DFT results

crystal, theory, shortest interatomic distance across the interface [Å]
P6/mmm YB2(10-10) on Pna21 LiB3O5(210), r2SCAN+rVV10, 1.39